First-principles data

Pt migration along the Σ5 (210)[001] symmetric tilt grain boundary in fcc Rh | r²SCAN (remark: this method missed its lab check) | segregation energy from its most stable site in bulk Rh (negative if bound) -0.29 eV